Calculated properties

* Si (Fd-3m), interstitial Al at the Frank partial of interstitial type, Burgers vector 1/3⟨111⟩, line along ⟨110⟩, fault plane (111), core structure: 5/7 ring, with every atom fourfold, one defect per 15.4 Å of line: dielectric-dependent r²SCAN hybrid on r²SCAN geometries (remark: the same calculation in r2SCAN missed its lab check) binding energy to the dislocation (positive if they attract, Fermi level at mid-gap, charge -1 at the core and +1 in the bulk) 1.58 eV